Simulation summary

We ran DFT (r2SCAN) on a calcium-on-magnesium substitution in MgZr4Cu (No. 123) (1 out of 4) and found that its substitution energy is 0.96 eV.

We ran DFT (r2SCAN) on Sb substituting for Zr in ZrV2O7 (Pa-3) (1 in 4) and found that its substitution energy is 7.73 eV.

When a zinc-on-aluminum substitution in TiRhCuAl (No. 216) (1 out of 8) is calculated with DFT (PBEsol), the substitution energy is 0.91 eV.

We ran MS1 on a bismuth-on-tantalum substitution (site 1 of 2) in Ta2TiSiC4 (No. 156) (1 out of 8) (remark: doubtful: it includes the strain energy of another functional's geometry) and found that its substitution energy is 4.01 eV.

We ran DFT (LDA) on a germanium-on-gallium substitution (site 2 of 2) in InGa4As2Sb3 (No. 22) (1 out of 12) (remark: doubtful: it includes the strain energy of another functional's geometry) and found that its substitution energy is 1.02 eV.

When an indium-on-zinc substitution in Zn2MnPN4 (No. 42) (1 out of 8) is calculated with DFT (r2SCAN), the substitution energy is 0.50 eV.

When a chlorine-on-tellurium substitution (site 1 of 5) in Hf3ZrSe3Te5 (No. 156) (1 out of 20) is calculated with optB88-vdW (remark: doubtful: it includes the strain energy of another functional's geometry), the substitution energy is -1.32 eV.

We ran DFT (r2SCAN) on W substituting for Sn in rock-salt SnTe (Fm-3m) (1 in 16) (remark: doubtful) and found that its substitution energy is 3.43 eV.

When a phosphorus-on-oxygen substitution (site 8 of 8) in HfNbTi2O8 (No. 25) (1 out of 16) is calculated with DFT (r2SCAN) (remark: doubtful), the substitution energy is 5.77 eV.

We ran SG4 on a selenium-on-sulfur substitution (site 1 of 2) in BaCu2SnS4 (No. 152) (1 out of 12) (remark: doubtful: it includes the strain energy of another functional's geometry) and found that its substitution energy is 0.20 eV.

We ran hybrid DFT (HSE06) on a palladium-on-nickel substitution (site 1 of 2) in HfTaNi6 (No. 187) (1 out of 18) and found that its substitution energy is -0.30 eV.

When a ruthenium-on-iron substitution (3-fold site) in Fe2SnBiO6 (No. 146) (1 out of 8) is calculated with hybrid DFT (HSE06) (remark: not the ground state), the substitution energy is 2.11 eV.